DFT results

scalar-relativistic Hartree-Fock predicts that the Ar + Hg system (two neutral atoms in free space) (most stable electronic state found, E = 0 for the dissociated atoms) (remark: not checked against measurements) has an interaction energy (3.5 Å apart) of 0.096 eV.

LAK on r2SCAN geometries predicts that an In atom (bonded to 5 O; 2.89 Å from the defect) at interstitial H (charge +1; as a hydroxyl; nearest metals Zn at 2.4 Å, In at 2.7 Å, In at 2.9 Å, In at 2.9 Å and In at 2.9 Å) in a-InGaZnO (In:Ga:Zn = 5:1:3) (remark: such values missed their lab check, which had only other elements; a learned potential made the glass; includes a lasting rearrangement of the glass) has a quadrupole coupling C_Q of ¹¹⁵In of -214 MHz.

r2SCAN meta-GGA gives a pair made of substitutional fluorine on the oxygen site and substitutional lithium on the zinc site in IGZO (P2/m, No. 10) (Ga and Zn ordered in rows, charge 0, on the O site with 1 Zn at 1.98 Å and 3 In at 2.15 to 2.17 Å, atom: O with 2 Ga at 1.87 Å, 1 Li at 1.97 Å and 1 Zn at 2.28 Å, 2.0 Å from the defect) a Bader charge of O (ground state) of -1.32 e and a change in the Bader charge of O (from the perfect crystal) of -0.02 e.

B3LYP-D4/C-PCM predicts that the first transition state in the aqueous cleavage of the Si-Si bond of Si(GeH3)(SiH3)(OH)-SiH3 (a cluster model of SiGe) by HF (3 further explicit waters, etchant at 1 mol/L, associative path; at this point: Si-F forms and 2 H transfers) has a Si-Si distance (bond to the leaving group) of 2.346 Å, a magnitude of the imaginary frequency of 286 cm-1, a Si-F distance (forming bond) of 1.896 Å and an angle between the forming bond and the bond to the leaving group of 90 degrees.